First-principles data

When a pair made of a substitutional Pt atom and a substitutional C atom (Pt$_{\mathrm{Si}}$–C$_{\mathrm{Si}}$) in silicon-I (charge -1, Cs but nearly C3v symmetry, local vibrational mode: the highest of 2) is calculated with DFT-r2SCAN, the harm. freq. is 669 cm⁻¹, the harmonic wavenumber for a supercell of 64 lattice sites with single-k-point sampling is 664 cm⁻¹, the harmonic frequency with ¹³C substituted for ¹²C at the defect C atom is 649 cm⁻¹ and the harmonic vibrational frequency with silicon-30 substituted for silicon-28 at a site 1.94 Å from the defect's carbon atom is 667 cm⁻¹. We ran DFT-PBEsol on the band of the bend of OH bonded to Si (mixed with the Si-O stretch of OH bonded to Si; motion of the slab's own bonds; the lower in wavenumber of 2 such; one mode per cell) at the reacting site before the step O-H* + SiCl4 → O-SiCl3* + HCl on amorphous SiO2 with 4.1 OH per nm² (1.5 nm² cell) (remark: such values missed their lab check in r2SCAN+rVV10; one small patch, and a learned potential made the glass; less sure, as it couples to atoms that were held) and found that its harm. freq. is 812 cm⁻¹.